Cu2ZnSiTe4 (I-4) / the study of doping limits (r²SCAN, against HSE06's band edges) / p-type doping limit above the valence-band top -0.09 eV / n-type doping limit below the conduction-band bottom 0.82 eV / lower doping limit -0.09 eV
strontium tin selenide (SrSn3Se4) (R-3m) / r²SCAN+rVV10 / bulk modulus 53 GPa
BaLi2GeO4 (I-42m) / the study of doping limits (r²SCAN, against HSE06's band edges) / n-type doping limit below the conduction-band bottom 1.61 eV
La8Sr2Si5CO26 (P1) / r2SCAN / density 5.30 g/cm³ / energy above competing phases 26 meV/atom / cohesive energy 6.76 eV/atom
stishovite (silica) (P42/mnm), (110) slab / r2SCAN / surface energy 1.4 J/m² [observed: SiO2 (phase not stated): mean surface energy 0.287 J/m² (surface free energy in vacuo)]
strontium thiogallate (Cccm) / r²SCAN+rVV10 / shear modulus 26 GPa / Young's modulus 65 GPa
EuBN (Cmcm) / r2SCAN / volume 13 Å³ per atom
rock-salt ZrN (Fm-3m), (100) surface / PET-MAD / adsorption energy of whole H2O by a learned potential, which relaxed the structures -0.66 eV
Na3Mo2N5 (I41) / HSE06 / computed least direct gap 2.80 eV
sodium tungsten oxide (Na4WO5) (P-1) / r2SCAN / shear modulus 48 GPa / Young's modulus 116 GPa
lanthanum palladium gallium germanide (La2Pd4GaGe3) (P-4m2), (112) slab / RPBE / adsorption energy of whole H2S in RPBE -0.33 eV
Rh2As (Pnma), (001) surface / PBEsol / work function 4.8 eV
Ba3Mo2O9 (R-3c) / HSE06 / computed band gap 4.2 eV
barium hafnium selenide (BaHf4Se8) (R-3m) / r2SCAN / volume 30 Å³ per atom
Li3SbS4 (Pmn21) / r²SCAN+rVV10 / volume 22 Å³ per atom
SmRh3 (Pm-3m) / r2SCAN (remark: 4f moments left out) / net moment 0.0 μB per atom
Al2S3 (Cc) / DD-r²SCANH / excess of the least direct gap over the band gap by DD-r2SCANH 0.12 eV
Sr-Cu-Sn compound SrCuSn3 (Cmmm) / r2SCAN / computed band gap 0.0 eV
spinel Sc2MgTe4 / r²SCAN+rVV10 / energy of formation -1.3 eV per atom
orthorhombic CaGe2O5 / HSE06 / computed band gap 4.9 eV
Dy3CoO6 (Cmc21), (110) surface / r2SCAN (remark: 4f levels left out) / semilocal electron affinity 3.69 eV / semilocal ionisation energy 4.63 eV
(01-12) silver antimony selenide surface (R-3m) / r2SCAN / surface energy 0.2 J/m²
lithium lanthanum germanide (Li2LaGe2) (I4/mmm) / r2SCAN / shear modulus 40 GPa / Young's modulus 95 GPa
holmium molybdenum carbide (Ho2Mo2C3) (C2/m), neutral C monovacancy (V_C), C-rich growth conditions / r2SCAN / defect formation energy 1.7 eV
langasite-type STGS / DD-r²SCANH with spin-orbit coupling / excess of the least direct gap over the band gap by DD-r2SCANH 0.09 eV
Nb-Al compound NbAl2 (P63/mmc) / r2SCAN / shear modulus 93 GPa / Young's modulus 232 GPa
Zr7O8N4 (P1) / HSE06 / computed band gap 4.1 eV
zinc indium aluminum sulfide (ZnInAlS4) (P21/m) / r²SCAN+rVV10 / energy of formation -1.0 eV per atom
scandium zirconium telluride (ScZr2Te4) (C2/m) / r2SCAN / volume 28 Å³ per atom
Ag3NSeO3 (R3c), interstitial H / a hydrogen-like model (on r²SCAN's band mass) (remark: a hydrogen-like estimate) / defect's donor level, below the conduction-band bottom 0.08 eV / defect's deepest level, from the nearer band edge 0.08 eV
thulium cobalt carbide (TmCoC2) (Amm2) / r2SCAN / density 9.17 g/cm³ / energy above competing phases -63 meV/atom / states at Fermi level 0.36 per eV per atom
Nd-Ir compound Nd5Ir2 (C2/c), (11-1) slab / r2SCAN / surface energy 1.0 J/m²